tetragonal Lu$_{2}$BiZrO$_{4}$ [P4/mmm, no. 123]
functional: r2SCANh
volume: 16 Å³/atom